According to r2SCAN, α-GeTe (space group R3m, rhombohedral) (+3% (11-20) biaxial strain) has a strain energy E<sub>s</sub> of 9.689 meV/atom and a half-trace of the in-plane stress tensor (compression negative) of 1.835 GPa.
According to PET-MAD-S 1.6 (machine-learned potential), rock-salt TiC (space group Fm-3m) (-1% uniaxial strain along [111]) has a strain energy E<sub>s</sub> of 1.346 meV/atom and a uniaxial stress σ (positive in tension) of -4.135 GPa.